First-principles data

compound	space group	case	method	remark	result
Sn6SeTe5	C2/m	-	GGA-PBEsol	-	D_calc 6.534 g/cm^3; ⟨d_NN⟩ 3.063 Å; length of lattice vector a 7.629 Å; b-axis lattice constant 13.21 Å; c-axis lattice parameter 7.641 Å; ∠(a, c) of the conventional cell 109.4 °
CuSn2	Fm-3m	on the lattice of PdSn2	HSE	doubtful	N(E) within ~0.2 eV of E_F 0.464 states/eV per atom; mean Fermi velocity ⟨v_F⟩ 11.52 10⁵ m/s